surface decomposition of SiFCH3* to SiCH3* + F* on the Si termination of NbSi2(10-12) by harmonic transition-state theory on r2SCAN+rVV10//rev-vdW-DF2 (remark: the same calculation in rev-vdW-DF2 missed its lab check on barriers; the surface itself rearranges) => log10(k_f/s⁻¹) at 200 °C 8.5, log10(k_f/s⁻¹) at 300 °C 9.2, log10(k_f/s⁻¹) at 400 °C 9.7, log10 of the reverse rate coefficient in s⁻¹ per surface site at 300 °C, for unit coverages of the reacting species 5.1
fluorine interstitial (F_i) in a-In-Ga-Zn-O with In:Ga:Zn = 1:3:2, charge -1, as a fluoride ion, with F bonded to Zn at 2.07 Å, Ga at 2.09 Å, Zn at 2.24 Å by r2SCAN (remark: a learned potential made the glass) => highest defect-mode frequency in the harmonic, fixed-host approximation 331 cm-1, Bader charge on that F atom -0.81 e
low-density non-crystalline InGaZnO4 (mass density 5.53 g/cm³), O atom (bonded to 3 In and 1 Zn; 3.84 Å from the defect) at an O vacancy (charge 0; the missing O was bonded to 2 In and 1 Ga; nearest metals Ga at 1.2 Å, In at 1.8 Å, In at 2.6 Å, Ga at 3.3 Å and Zn at 3.6 Å) by HSE06 on r2SCAN geometries (remark: such values missed their lab check; a learned potential made the glass) => ¹⁷O NMR quadrupolar coupling parameter C_Q 2.65 MHz
beta-silicon nitride (P6_3/m), complex formed by an interstitial oxygen atom and an interstitial oxygen atom, charge -2, on the N site with 3 Si at 1.73 to 1.74 Å, atom: N with 1 N at 1.45 Å and 2 Si at 1.67 to 1.90 Å, part of the defect by r2SCAN => N Bader charge q (ground state) -1.45 e